Simulation summary

[DFT-LDA] Al3PAsSb in Cm (remark: doubtful): hole mass (harmonic mean over directions) = 0.412 m_e
[DFT (r2SCAN)] Ag3AlGa2O6 in C2/m, +1% uniaxial strain along [001] (remark: without LO-TO splitting): top optical phonon = 678 cm⁻¹
[PET-OMAD-S (machine-learned potential)] SrSnSe2 in R-3m (remark: doubtful): mean lattice thermal conductivity at 300 K = 1.703 W/(m K), lattice thermal conductivity across the c axis at 300 K = 1.623 W/(m K), lattice thermal conductivity along the c axis at 300 K = 1.865 W/(m K), mean lattice thermal conductivity at 300 K with a single isotope of each element = 1.714 W/(m K)
[hybrid DFT (HSE06)] TiZn3 in P63/mmc: density of states within about 0.2 eV of the Fermi level = 0.334 states/eV per atom